formula, space group, functional, ΔEf [eV/atom], lab value
LiYS2, R-3m, r²SCAN, -2.1, -
Zn2InPN4, Pmn21, r²SCAN+rVV10, -0.5, -
LiTiO2, I41/amd, r²SCAN+rVV10, -2.9, -
M'-type TmTaO4, -, r²SCAN+rVV10, -3.7, -
Ga2Se3, I41md, r²SCANh, -0.7, "Ga2Se3 (cubic, F-43m): formation enthalpy -408.8 kJ/mol (298 K)"
langasite-type La3Ga5GeO14, -, r²SCAN, -2.6, -
SrGa3Ge, I4mm, r²SCAN+rVV10, -0.4, -
Ca2NiPd2, Immm, r²SCAN, -0.5, -
PbGa2I6, R3, HSE, -0.6, -
YZrSb, I4/mmm, r²SCAN, -0.9, -
Sc4SbTe3, I4/mmm, r²SCAN, -1.3, -
LiGdMo2O8, P2/c, r²SCAN+U, -2.5, -